Computed values

| Compound | Theory | Remark | Reaction energy (each species adsorbed separately) [eV] |
|---|---|---|---|
| splitting of adsorbed C2 into 2 adsorbed carbon atoms on the (211) surface of iridium | rev-vdW-DF2 | not checked against measurements | 0.08 |